* w-Al$_{0.67}$Sc$_{0.33}$N with 12.5% Ge and 4.17% compensating vacancies on the cation sublattice, single-domain, fully relaxed Al$_{24}$Sc$_{16}$Ge$_{6}$N$_{48}$ supercell, one special quasi-random structure: hybrid DFT (HSE06) (remark: not checked against measurements) elastic stiffness constant C$_{11}$ 280 GPa, elastic stiffness constant C$_{12}$ 133 GPa, elastic stiffness constant C$_{13}$ 110 GPa, elastic stiffness constant C$_{33}$ 208 GPa, elastic stiffness constant C$_{44}$ 93 GPa
* Ga-doped wurtzite Al$_{0.67}$Sc$_{0.33}$N with Ga on 33.3% of cation sites, single-domain, fully relaxed Sc$_{16}$Al$_{16}$Ga$_{16}$N$_{48}$ supercell, one special quasi-random structure: hybrid DFT (HSE06) (remark: not checked against measurements) elastic stiffness constant C$_{11}$ 303 GPa, elastic stiffness constant C$_{12}$ 144 GPa, elastic stiffness constant C$_{13}$ 128 GPa, elastic stiffness constant C$_{33}$ 228 GPa, elastic stiffness constant C$_{44}$ 91 GPa
* wurtzite Al$_{0.67}$Sc$_{0.33}$N doped with Zn on 18.8% of cation sites and charge-compensated by vacancies on 6.25% of the N sites, single-domain, fully relaxed Al$_{23}$Sc$_{16}$Zn$_{9}$N$_{45}$ supercell, one special quasi-random structure: hybrid DFT (HSE06) (remark: not checked against measurements) elastic stiffness constant C$_{11}$ 250 GPa, elastic stiffness constant C$_{12}$ 132 GPa, elastic stiffness constant C$_{13}$ 112 GPa, elastic stiffness constant C$_{33}$ 160 GPa, elastic stiffness constant C$_{44}$ 85 GPa
* polar orthorhombic (Pca21) Hf$_{0.5}$Zr$_{0.5}$O$_{2}$ with Sc on 3.12% of the cation sites and Ta on 3.12% of the cation sites, mechanically free, single Hf$_{15}$Zr$_{15}$ScTaO$_{64}$ SQS, monodomain, long axis as 1, polarization as 3, sign of P taken from the fluorite reference: r²SCAN+rVV10 (remark: not checked against measurements) elastic stiffness constant C$_{11}$ 389 GPa, elastic stiffness constant C$_{22}$ 402 GPa, elastic stiffness constant C$_{33}$ 389 GPa, elastic stiffness constant C$_{23}$ 130 GPa, elastic stiffness constant C$_{13}$ 113 GPa, elastic stiffness constant C$_{12}$ 150 GPa
* wurtzite GaN co-doped with Mg (16.7% of cation sites) and Hf (16.7% of cation sites), (0001) thin film under -2% biaxial strain, one quasirandom Ga$_{32}$Mg$_{8}$Hf$_{8}$N$_{48}$ supercell, monodomain state: DFT (r2SCAN) (remark: not checked against measurements) elastic stiffness constant C$_{11}$ 308 GPa, elastic stiffness constant C$_{12}$ 147 GPa, elastic stiffness constant C$_{13}$ 115 GPa, elastic stiffness constant C$_{33}$ 301 GPa, elastic stiffness constant C$_{44}$ 71 GPa
* wurtzite AlN co-doped with Mg (8.33% of cation sites) and Ti (8.33% of cation sites), (0001) thin film under +1% biaxial strain, one quasirandom Al$_{40}$Mg$_{4}$Ti$_{4}$N$_{48}$ supercell, monodomain state: DFT-PBEsol (remark: not checked against measurements) elastic stiffness constant C$_{11}$ 328 GPa, elastic stiffness constant C$_{12}$ 127 GPa, elastic stiffness constant C$_{13}$ 113 GPa, elastic stiffness constant C$_{33}$ 255 GPa, elastic stiffness constant C$_{44}$ 107 GPa
* polar orthorhombic (Pca2_1) Hf$_{0.5}$Zr$_{0.5}$O$_{2}$, La on 6.25% of cation sites, Ga on 6.25% of cation sites, compensating O vacancies on 3.12% of O sites, mechanically free, single Hf$_{14}$Zr$_{14}$La$_{2}$Ga$_{2}$O$_{62}$ SQS, monodomain, long axis as 1, polarization as 3, sign of P taken from the fluorite reference: DFT (LDA) (remark: not checked against measurements) elastic stiffness constant C$_{11}$ 349 GPa, elastic stiffness constant C$_{22}$ 342 GPa, elastic stiffness constant C$_{33}$ 353 GPa, elastic stiffness constant C$_{23}$ 126 GPa, elastic stiffness constant C$_{13}$ 125 GPa, elastic stiffness constant C$_{12}$ 146 GPa
* wurtzite Al0.75Sc0.25N with Zn on 12.5% of the cation sites and compensating vacancies on 4.17% of the N sites, stress-free, one quasi-random Al30Sc12Zn6N46 cell, single domain: hybrid DFT (HSE06) (remark: not checked against measurements) elastic stiffness constant C$_{11}$ 274 GPa, elastic stiffness constant C$_{12}$ 131 GPa, elastic stiffness constant C$_{13}$ 112 GPa, elastic stiffness constant C$_{33}$ 203 GPa, elastic stiffness constant C$_{44}$ 93 GPa
* wurtzite GaN with Zn on 12.5% of the cation sites and W on 4.17% of the cation sites, stress-free, one quasi-random Ga40Zn6W2N48 cell, single domain: DFT (LDA) (remark: not checked against measurements) elastic stiffness constant C$_{11}$ 333 GPa, elastic stiffness constant C$_{12}$ 135 GPa, elastic stiffness constant C$_{13}$ 102 GPa, elastic stiffness constant C$_{33}$ 352 GPa, elastic stiffness constant C$_{44}$ 84 GPa
* wurtzite AlN co-doped with In (8.33% of cation sites) and Lu (8.33% of cation sites), single-domain, fully relaxed Al$_{40}$In$_{4}$Lu$_{4}$N$_{48}$ supercell, one special quasi-random structure: DFT-PBEsol (remark: not checked against measurements) elastic stiffness constant C$_{11}$ 326 GPa, elastic stiffness constant C$_{12}$ 134 GPa, elastic stiffness constant C$_{13}$ 111 GPa, elastic stiffness constant C$_{33}$ 305 GPa, elastic stiffness constant C$_{44}$ 94 GPa
* Sc-doped wurtzite AlN with Sc on 27.1% of cation sites, (0001) thin film under -1% biaxial strain, one quasirandom Al$_{35}$Sc$_{13}$N$_{48}$ supercell, monodomain state: DFT-PBEsol (remark: not checked against measurements) elastic stiffness constant C$_{11}$ 317 GPa, elastic stiffness constant C$_{12}$ 153 GPa, elastic stiffness constant C$_{13}$ 131 GPa, elastic stiffness constant C$_{33}$ 245 GPa, elastic stiffness constant C$_{44}$ 90 GPa
* polar orthorhombic (Pca21) HfO2 with Sr on 3.12% of the cation sites and compensating vacancies on 1.56% of the O sites, (001) film at 0% biaxial strain, one quasi-random Hf31SrO63 cell, single domain, axis 1 the long one and 3 along the polarization as counted from fluorite: DFT (r2SCAN) (remark: not checked against measurements) elastic stiffness constant C$_{11}$ 368 GPa, elastic stiffness constant C$_{22}$ 389 GPa, elastic stiffness constant C$_{33}$ 389 GPa, elastic stiffness constant C$_{23}$ 126 GPa, elastic stiffness constant C$_{13}$ 108 GPa, elastic stiffness constant C$_{12}$ 139 GPa